Computed values

Ba2SrS3 (P-3m1, trigonal), (10-10) face, 11.4 Å thick by DFT-LDA -> electron affinity 2.7 eV
AcOH (F-43m), (110) surface, 8.3 Å film by hybrid DFT (HSE06) -> electron affinity 0.8 eV
LiNbWO6 (P-421m), (100) surface, 4.7 Å film by r2SCAN+rVV10 -> electron affinity 4.0 eV
K3NbSe2Te2 (Fmm2, orthorhombic), (1 1 0) face, 16.2 Å thick by hybrid DFT (HSE06) -> electron affinity 3.5 eV
HfZrSe3Te (C2/m, monoclinic), 2D sheet, 3-layer-thick film by r2SCAN+D3(BJ) (remark: doubtful: the cells may differ in a second way, such as a distortion that only some of them made, so their differences needn't come from the stated change) -> electron affinity 5.2 eV
Na4InBr5 (I4/m), (001) surface, 12.2 Å film by r2SCAN+rVV10 -> electron affinity 1.5 eV
LiRhSe2 (P-3m1, trigonal), (10-10) face, 6.5 Å thick by DFT (r2SCAN) -> electron affinity 5.3 eV
Mg2AgGaS4 (I-42m, tetragonal), (1 0 0) face, 8.5 Å thick by TASK -> electron affinity 3.7 eV